- wurtzite gallium mononitride (P6<sub>3</sub>mc, No. 186), fluorine substituting for nitrogen adjacent to iron substituting for gallium, charge +2, spin 5/2, about Cs symmetry, nucleus: Ga with 4 N at 1.93 to 1.97 Å, 3.1 Å from the atom with the most spin, mean of 2 alike: PBEsol on HSE06 geometries ⁶⁹Ga nuclear quadrupole coupling eQV_zz/h 11.1 MHz, integrated spin magnetization in the atom's Voronoi volume 0.015 electrons
- β-gallia, lithium substituting for gallium adjacent to zinc substituting for gallium, charge 0, spin 1/2, on the Ga site with 4 O at a mean 1.84 Å and the Ga site with 4 O at a mean 1.84 Å, about C1 symmetry, nucleus: Ga with 6 O at 1.96 to 2.09 Å, 3.28 Å from the atom with the most spin: DD-PBE0 on HSE06 geometries (remark: the sign means little, as η is near 1) ⁶⁹Ga nuclear quadrupole coupling eQV_zz/h -13.5 MHz